Computed values

- Ti4Ta2Mo in P-1, no. 2: r2SCAN meta-GGA interband imaginary permittivity ε″ at 3 eV 17, interband imaginary permittivity ε″ at 5 eV 13